Crystal & Symmetry & System & Theory & Remark & Result \\
\hline
tetragonal Ag4Cu & I4/m & (100) face, 9.5 Å slab & HSE12 & doubtful: it includes the strain energy of another functional's geometry & specific surface energy 0.99 J/m² \\
rhombohedral TlCoB2O6 & R-3 & point defect Mn_Co, 1/4 substitution & r2SCAN+rVV10 & doubtful: the cells may be in different spin or electronic states, so their differences needn't come from the stated change & energy of substitution -1.30 eV \\
monoclinic FeNi4Al & C2/m & (100) face, 11.4 Å slab & PBEsol+DMFT & - & calculated band gap 0.00 eV \\
tetragonal Sr4ZnIn & P4/mmm & (110) face, 8.4 Å slab & DFT-r2SCAN & - & electron work function 2.83 eV \\
monoclinic Pt2AuCu2Pd3 & C2/m & - & PET-OMAD-S (machine-learned potential) & - & transverse acoustic velocity v_T in polycrystalline form 1.973 km/s; Θ_D (elastic) 273.0 K \\
Zr5Pb3As & P63/mcm & neutral Pb vacancy, 36-atom cell & DFT-HSE06 & - & density of states within about 0.4 eV of the Fermi energy 0.499 states/eV per atom \\
B2 IrAl & - & point defect Li_Ir, 1/16 substitution & BEEF-vdW & - & density of states within about 0.4 eV of the Fermi energy 0.204 states/eV per atom \\
hexagonal Hf3Zr3FeSn2 & P-62m & - & DFT-r2SCAN & - & mean atomic volume 21.0 Å^3/atom \\
triclinic Sn3Ge5SeTe7 & P1 & point defect S_Te (site 2 of 7), 1/14 substitution & DFT-PBEsol & - & a-axis lattice constant 4.213 angstrom; b 7.508 angstrom; lattice parameter c 13.97 angstrom; average of the 6 shortest interatomic distances from the doping site 2.945 angstrom; change in cell volume per atom -0.964 % \\
half-Heusler VRuSb & - & - & DFT-r2SCAN & - & E_form -0.32 eV/atom \\
tetragonal SrY3Zn4 & P4/mmm & point defect Zr_Sr, 1/4 substitution & DFT-PBEsol & - & density of states within about 0.4 eV of the Fermi energy 0.823 states/eV per atom \\
monoclinic SnPb5SeTe2S3 & Pm & - & r2SCAN-L & doubtful: it includes the strain energy of another functional's geometry & E_form -0.55 eV/atom \\